{"compound": "LiYTe2", "space_group": "I41/amd", "method": "PET-OMat-S (machine-learned potential)", "remark": "without LO-TO splitting", "highest phonon wavenumber at q = 0 (without LO–TO splitting) [1/cm]": 159}
{"compound": "orthorhombic ordered In0.5Ga0.5P0.5Sb0.5", "space_group": "Pmm2", "system": "cell parameters taken from InGaAsSb", "method": "CHGNet 0.3.0 (machine-learned potential)", "remark": "without LO-TO splitting", "highest phonon wavenumber at q = 0 (without LO–TO splitting) [1/cm]": 208}